{"formula": "substitutional B on Si sites at the (114)[1-10] symmetric tilt grain boundary of C11b-MoSi2", "case": "area per solute atom of 0.81 nm²", "xc": "DFT-PBEsol", "remark": "not checked against measurements", "E_seg,min (from a substitutional site in bulk MoSi2, negative if bound) [eV]": -1.38}
{"formula": "cubic Au", "sg": "Fm-3m, No. 225", "case": "substitutional molybdenum atom (MoAu)", "xc": "r²SCAN + defect scattering theory", "remark": "the functionals differ widely", "residual resistivity per atomic percent in the dilute limit [μΩ cm per at.%]": 8.02}
{"formula": "α-PbO2-type TiO2 supercell of 16 formula units with 1 O replaced by N and another 1 by F", "case": "lowest-energy configuration found, zero stress", "xc": "DFT-PBEsol", "remark": "the same calculation in r2SCAN+rVV10 missed its lab check; these methods wrongly put other TiO2 phases below rutile; the α-PbO2-type cell's phonons weren't tested", "total energy with respect to the rutile phase [meV per formula unit]": -14.8}
{"formula": "gas-phase dissociative electron attachment e⁻ + CuCl(PMe3) → Cu(PMe3) + Cl⁻", "xc": "r²SCAN-D4//ωB97X-D3(BJ)", "remark": "not checked against measurements", "thermochemical onset at 0 K [eV]": 1.63}
{"formula": "dual cation-doped m-ZrO2 (P21/c) with La on 3.12% and Al on 3.12% of cation sites and charge-compensating vacancies on 1.56% of O sites", "case": "fully relaxed Zr30LaAlO63 supercell, one special quasi-random structure", "xc": "HSE06 on r²SCAN+rVV10 geometries", "remark": "not checked against measurements", "ΔE vs. Pca2_1 [meV per formula unit]": -49.7}
{"formula": "gas-phase electron-impact dissociative ionization e + GeH2(CO) → GeH(CO)⁺ + H + 2e", "xc": "ωB97M-V//ωB97X-D3(BJ)", "remark": "not checked against measurements", "thermochemical onset at 0 K [eV]": 10.32}
{"formula": "amorphous mixed oxide of indium, gallium and zinc in the atomic proportions 1:3:6", "case": "In atom (bonded to 4 O at 2.02 to 2.13 Å), pristine, quenched model 1", "xc": "r²SCAN with semicore states", "remark": "such values missed their lab check, which had only other elements; a learned potential made the glass", "¹¹⁵In NMR quadrupolar coupling parameter C_Q [MHz]": -255}
{"formula": "cubic AuGa2", "sg": "Fm-3m, No. 225", "case": "r2SCAN-relaxed structure", "xc": "r²SCAN + Boltzmann transport with a constant mean free path", "remark": "this method missed its lab check; the bands' parts of the mean Hall coefficient nearly cancel, so unequal scattering could change even its sign", "ordinary Hall coefficient R0 in the weak-field limit at 295 K (negative for electron-like carriers) [×10⁻¹⁰ m³/C]": 0.193}
{"formula": "Hf0.5Zr0.5O2 (polar orthorhombic, No. 29) doped with Y and Ta on 6.25% and 6.25% of the cation sites respectively", "case": "(001) film, equibiaxial strain 0%, one SQS realization, cell contents Hf14Zr14Y2Ta2O64", "xc": "r²SCAN+rVV10", "effective coordination number of Y": 6.8, "mean bond length of yttrium atoms [Å]": 2.259, "effective coordination number of Hf": 6.7, "mean bond length of hafnium atoms [Å]": 2.132, "effective coordination number of Zr": 6.7, "mean bond length of zirconium atoms [Å]": 2.146}
{"formula": "amorphous In-Ga-Zn oxide (In:Ga:Zn = 2:1:1)", "case": "In atom (neighbours O at 2.11, 2.13, 2.15, 2.21 and 2.30 Å; nearest metal Ga at 3.04 Å; 2.28 Å from the defect) at an O vacancy (charge +1; the missing O was bonded to 2 In and 2 Zn; nearest metals In at 2.1 Å, Zn at 2.2 Å, In at 2.3 Å, Zn at 2.5 Å and Zn at 3.5 Å)", "xc": "LAK on r²SCAN geometries", "remark": "a learned potential made the glass; it may ionize in a larger cell; this form is never the stable one in HSE06", "s-channel spin population in the atom's projector augmented-wave sphere [electrons]": 0.024, "p-orbital spin population in the atom's PAW sphere [electrons]": 0.015, "d component of the site-projected spin magnetisation (PAW sphere) [electrons]": 0.006}
{"formula": "InGaZnO4 quenched into the amorphous state at 3 K ps⁻¹", "case": "Zn atom (bonded to 4 O at 1.90 to 2.08 Å), pristine, quenched model 5", "xc": "HSE06 on r²SCAN geometries", "remark": "such values missed their lab check; a learned potential made the glass", "C_Q(⁶⁷Zn) [MHz]": -20.3}
{"formula": "gas-phase reaction SiH3(SiCl3) → SiH2 + SiHCl3", "xc": "ωB97M(2)//PBE0-D3(BJ)", "heat of reaction at 298 K (ΔH, negative if exothermic) [kJ mol⁻¹]": 224.8}
{"formula": "4H-SiC:Ga (P63mc, [Ga] = 1.3×10²¹ cm⁻³, 2.78% of Si sites)", "case": "charge-neutral periodic doping, hexagonal site bonded to 4 carbon atoms, cell fixed to the undoped r2SCAN lattice, dopant site symmetry 3m, no spin-orbit interaction", "xc": "HSE06 on r²SCAN geometries", "remark": "not checked against measurements", "calculated band gap Eg of the undoped host [eV]": 3.137}
{"formula": "α-PbO2-type TiO2 with 2 N for O and 1 O vacancy in 16 formula units", "case": "lowest in energy of the arrangements tried, cell shape and volume relaxed, space group P1", "xc": "HSE06 on r²SCAN+rVV10 geometries", "remark": "not checked against measurements; the α-PbO2-type cell's phonons weren't tested", "calculated bandgap [eV]": 3.6}
{"formula": "bare titanium (0001) facet", "case": "etch step ClF3(g) → Cl (on 3 Ti) + 3 F (each on 3 Ti) (ClF3 breaking its Cl-F bond), 1.19 nm² surface cell", "xc": "rev-vdW-DF2//r²SCAN+rVV10", "remark": "not checked against measurements; its electronic state is in doubt; r2SCAN+rVV10's magnetism here may be an artefact", "reaction energy from the separated reactants to the product [eV]": -17.53}
{"formula": "Si(100)-(2×1), with one OH and one H on each dimer, and every OH on the same side of the row", "case": "N atom (in a molecule with no bond to the surface; bonded to 2 H and C; accepting an H bond from O, donating an H bond to O) of intact adsorbed aniline, coverage 0.85 per nm²", "xc": "r²SCAN on r²SCAN+rVV10 geometries", "Bader effective charge of nitrogen in the ground state [e]": -1.29, "Bader charge of N with the core hole (hole charge included) [e]": -1.24, "extra electrons in the adsorbate's Bader volumes with the core hole relative to the ground state (overestimate of charge transfer)": 0.12}
{"formula": "ZnO (P63mc) with Sb on 6.25% of the Zn sites (2.6×10²¹ cm⁻³)", "case": "periodic array of neutral dopants, at the undoped r2SCAN lattice, site symmetry 1, no spin-orbit coupling", "xc": "HSE06 on r²SCAN geometries", "remark": "not checked against measurements; another form is close in energy, and other methods may prefer it; its carriers are neither clearly free nor bound", "folding-corrected conduction band slope dE/dk relative to the undoped band's, at the energy one electron per dopant would fill up to": 0.81, "unfolded conduction band (CB) weight at the Fermi level for an electron density equal to the dopant density [%]": 68, "Sb-projected weight of the conduction band at the EF expected for one electron per dopant [%]": 12, "projected weight of the undoped conduction band on the atom to be replaced, at the level one electron per dopant would reach [%]": 2.7}
{"formula": "α-quartz SiO2", "case": "substitutional bromine impurity at the oxygen site (BrO), μ_tot(q = +1) = 0 μB, μ_tot(q = 0) = 1 μB", "xc": "DFT-r2SCAN", "remark": "from an extrapolated curve; such values missed their lab check", "E(q = 0, Req of q = +1) − E(q = 0, Req of q = 0) [eV]": 3.90}
{"formula": "COOH on O/Mo(110) at an O precoverage of 10.7 atoms/nm²", "case": "surface cell area 1.12 nm²", "xc": "rev-vdW-DF2", "remark": "the layer has a lower arrangement that the search missed", "Bader charge on the adsorbate (net) [e]": -0.74, "adsorbate-induced work function change [eV]": 0.02, "wavenumber of the stiffest harmonic adsorbate mode [cm-1]": 3452}
{"formula": "Cl on O's site in amorphous In-Ga-Zn oxide (In:Ga:Zn = 1:4:1)", "case": "at an O site originally bonded to Ga at 1.83 Å, Ga at 1.92 Å, Ga at 2.15 Å, Fermi level at the conduction band minimum, against ½Cl2 and ½O2", "xc": "DD-PBE0", "remark": "a learned potential made the glass; not checked against measurements; one site in one model; includes a lasting rearrangement of the glass", "ΔEf (charge -1) [eV]": 3.15}
{"formula": "wurtzite AlN with O on 6.25% of the anion sites and compensating vacancies on 2.08% of the cation sites", "case": "(0001) film at +1% biaxial strain, Al47N45O3 cell, single domain", "xc": "DFT-PBEsol", "remark": "not checked against measurements", "stiffness matrix element C11 [GPa]": 345, "stiffness matrix element C12 [GPa]": 117, "stiffness matrix element C13 [GPa]": 104, "stiffness matrix element C33 [GPa]": 307, "stiffness matrix element C44 [GPa]": 110}
{"formula": "orthorhombic NiSi", "sg": "Pnma, No. 62", "case": "helium trapped by the silicon vacancy, 6 Ni and 4 Si around the helium atom", "xc": "DFT-r2SCAN", "He Bader charge [e]": -0.09, "He Bader volume [Å^3]": 5.5}
{"formula": "gas-phase insertion Si(CH3)3(N(CH3)2) + SiCl2 → CH3N(CH3)Si(CH3)2SiCl2CH3", "xc": "ωB97X-D3(BJ)", "bond length r(Si–C) (reactant 1, reacting bond) [Å]": 1.87, "Mayer bond order in reactant 1 of the Si–C bond involved in the reaction": 1.13, "Hirshfeld atomic charge on silicon in reactant 1 [e]": 0.41}
{"formula": "gas-phase reaction Ni(PF3)2 → Ni(PF3) + PF3", "xc": "r²SCAN-D4//PBE0-D3(BJ)", "remark": "this method missed its lab check", "bond dissociation energy at 298 K (as an enthalpy) [kJ mol⁻¹]": 185.2}